C$_{3}$H$_{3}$LiMnO$_{6}$ (space group P2$_{1}$3)
functional: HSE06
maximum absolute local magnetic moment on Mn (atomic-sphere integration): 4.29 μB

HfNi$_{4}$Pt (space group F-43m)
functional: r²SCAN
enthalpy of formation: -0.52 eV/atom

Zn$_{4}$Ga$_{3}$Al (space group C2/m)
functional: r²SCAN
electron occupation of the 3p subshell per aluminum atom: 2.5
occupied Al 3p band centre relative to E$_{F}$: -3.68 eV

C$_{6}$H$_{6}$CuN$_{8}$O$_{4}$ (space group P2$_{1}$/c)
functional: r2SCAN+rVV10
electron m* at 24° relative to [101]: 42 m_e